Calculated properties

formula  symmetry  case  method  remark  result
W<sub>2</sub>RhAl<sub>5</sub> intermetallic  #123  -  MS-PBEl  -  near-Fermi-level density of states (DOS, window half-width ≈ 0.4 eV) 0.588 states/eV per atom
tantalum tungsten sulfide (TaWS<sub>4</sub>)  #160  As replacing S (As<sub>S</sub>) (site 4 of 4), 1-in-16 replacement  HSE12s  -  near-Fermi-level density of states (DOS, window half-width ≈ 0.4 eV) 0.277 states/eV per atom
Ti<sub>6</sub>ZnGa intermetallic  #200  -  DFT-PBEsol  -  near-Fermi-level density of states (DOS, window half-width ≈ 0.4 eV) 1.131 states/eV per atom
Ti3Cu2O  P4132  Mn substituting for Cu, 1 in 8  AM05  -  near-Fermi-level density of states (DOS, window half-width ≈ 0.4 eV) 0.973 states/eV per atom; spin polarization near the Fermi level 0.42 %; total spin moment per cell 1.306 μB; highest spin magnetic moment among all atomic sites 2.412 μB
niobium sulfide (Nb<sub>3</sub>S<sub>4</sub>)  #176  Ga replacing Nb (Ga<sub>Nb</sub>), 1-in-12 replacement  SOGGA  -  near-Fermi-level density of states (DOS, window half-width ≈ 0.4 eV) 0.377 states/eV per atom
In3GaBi4  P-43m  Ge substituting for Ga, 1 in 4  r²SCAN+SOC  -  near-Fermi-level density of states (DOS, window half-width ≈ 0.4 eV) 0.372 states/eV per atom
Sn<sub>2</sub>GeSi  #164  neutral Ge antisite on the Sn site (Ge<sub>Sn</sub>) (next to 1 Ge and 3 Sn), supercell of 32 atoms  hybrid DFT (HSE06)  -  near-Fermi-level density of states (DOS, window half-width ≈ 0.4 eV) 0.151 states/eV per atom
Mn8Si  I4/mmm  -  DFT (r2SCAN)  doubtful: the cells may be in different spin or electronic states, so their differences needn't come from the stated change  near-Fermi-level density of states (DOS, window half-width ≈ 0.4 eV) 1.137 states/eV per atom
titanium rhodium zinc germanide (TiRh<sub>4</sub>Zn<sub>2</sub>Ge)  #123  -  DFT-PBEsol  -  near-Fermi-level density of states (DOS, window half-width ≈ 0.4 eV) 0.343 states/eV per atom
Y6As2PS3  P-1  Se substituting for S (site 2 of 2), 1 in 9  hybrid DFT (HSE06)  -  near-Fermi-level density of states (DOS, window half-width ≈ 0.4 eV) 0.263 states/eV per atom
Pd<sub>12</sub>Zn<sub>3</sub>Bi intermetallic  #123  -  MGGAC  -  near-Fermi-level density of states (DOS, window half-width ≈ 0.4 eV) 0.711 states/eV per atom
Ba<sub>8</sub>Sr<sub>2</sub>Ca intermetallic  #2  -  HISS  -  near-Fermi-level density of states (DOS, window half-width ≈ 0.4 eV) 1.266 states/eV per atom
CaLa<sub>13</sub>Zr<sub>2</sub> intermetallic  #123  distant dopant pair  hybrid DFT (HSE06)  -  near-Fermi-level density of states (DOS, window half-width ≈ 0.4 eV) 1.224 states/eV per atom
La<sub>3</sub>Rh<sub>2</sub>In<sub>3</sub> intermetallic  #157  Hg replacing In (Hg<sub>In</sub>), 1-in-9 replacement  BEEF-vdW  -  near-Fermi-level density of states (DOS, window half-width ≈ 0.4 eV) 0.753 states/eV per atom
tantalum aluminum sulfide (Ta<sub>4</sub>AlS<sub>8</sub>)  #216  Br replacing S (Br<sub>S</sub>) (3-fold site), 12.5% Br doping  DFT-PBEsol  -  near-Fermi-level density of states (DOS, window half-width ≈ 0.4 eV) 0.241 states/eV per atom
lanthanum ruthenium silicide (La<sub>2</sub>RuSi)  #160  neutral interstitial Ru (Ru<sub>i</sub>), supercell of 28 atoms  DFT (r2SCAN)  doubtful: the average over energy may be far from the value at the Fermi level itself, and can even change the other way  near-Fermi-level density of states (DOS, window half-width ≈ 0.4 eV) 0.914 states/eV per atom
Mo2WAl  P4/mmm  -  DFT (r2SCAN)  -  near-Fermi-level density of states (DOS, window half-width ≈ 0.4 eV) 0.840 states/eV per atom; Hill-averaged shear modulus G<sub>H</sub> 87.69 GPa; E<sub>Hill</sub> 233.7 GPa; elastic tensor component C<sub>11</sub> 316.5 GPa; elastic tensor component C<sub>12</sub> 191.4 GPa; elastic tensor component C<sub>13</sub> 183.4 GPa
V<sub>4</sub>Cr<sub>2</sub>Mn<sub>3</sub> intermetallic  #164  neutral vanadium antisite on the Cr site, supercell of 36 atoms  hybrid DFT (HSE06)  -  near-Fermi-level density of states (DOS, window half-width ≈ 0.4 eV) 0.397 states/eV per atom
VCuAl intermetallic  #107  neutral missing vanadium atom (Va<sub>V</sub>), supercell of 27 atoms  DFT (LDA)  -  near-Fermi-level density of states (DOS, window half-width ≈ 0.4 eV) 0.540 states/eV per atom
Al<sub>3</sub>BN<sub>2</sub>P<sub>2</sub>  #156  neutral missing N atom (v<sub>N</sub>) (next to 1 B), supercell of 32 atoms  r²SCAN-L  -  near-Fermi-level density of states (DOS, window half-width ≈ 0.4 eV) 0.135 states/eV per atom
TaB (tantalum monoboride)  #63  -  DFT (LDA)  -  near-Fermi-level density of states (DOS, window half-width ≈ 0.4 eV) 0.214 states/eV per atom
barium gold silver phosphide (Ba<sub>8</sub>Au<sub>2</sub>AgP)  #10  neutral missing Au atom (v<sub>Au</sub>), supercell of 24 atoms  DFT-PBEsol  -  near-Fermi-level density of states (DOS, window half-width ≈ 0.4 eV) 1.009 states/eV per atom
Ti3Si  Pm-3n  neutral Ti vacancy, 32-atom cell  DFT (r2SCAN)  -  near-Fermi-level density of states (DOS, window half-width ≈ 0.4 eV) 1.265 states/eV per atom
Mg<sub>2</sub>PtPd intermetallic  #65  -  hybrid DFT (HSE06)  -  near-Fermi-level density of states (DOS, window half-width ≈ 0.4 eV) 0.193 states/eV per atom; Hill-averaged shear modulus G<sub>H</sub> 54.82 GPa; E<sub>Hill</sub> 142.1 GPa; VRH Poisson's ratio 0.296